| compound | space group | case | method | lattice constant a [Å] | lattice constant b [Å] | lattice constant c [Å] | mean distance from the doped site to its 4 nearest neighbours [Å] | change in volume per atom [%] |
|---|---|---|---|---|---|---|---|---|
| AlGaNP | Pmm2 | Si_N, dopant: Si, 25% | GGA-PBEsol | 3.645 | 3.664 | 4.940 | 2.345 | 9.459 |